DFT results

formula	system	theory	remark	result
a-SiO2 (4.1 OH/nm²)	reaction O-[C4H12NSi]* + MoCl5 → O-MoCl4* + [C4H12NSi]Cl at a full inhibitor layer of bis(dimethylamino)dimethylsilane (bound by SiMe2(NMe2)2 + H* → SiC4H12N* + C2H7N; 2.1 per nm²), 1.45 nm² slab cell, gas phase at 10 Pa	transition-state theory on optB88-vdW//r2SCAN+rVV10	not checked against measurements; one patch of a glass that a learned potential made; the slab has a lower form; with estimated vibrations	log10 of the rate constant of the reaction from the adsorbed state in s⁻¹ (400 °C) -6.0
a-Si3N4 with 4.3 NH2/nm² and 4.3 NH/nm²	reaction W(CO)6 → WC6O6* (in which the surface's Si-N bond parts), 1.16 nm² slab cell, gas phase at 10 Pa	transition-state theory on rev-vdW-DF2//r2SCAN+rVV10	this method missed its lab check on sticking probabilities; its edge-sharing tetrahedra may be unusually reactive; one patch of a glass that a learned potential made; the slab has a lower form	log10 of the rate constant of the reaction from the adsorbed state in s⁻¹ (250 °C) 0.8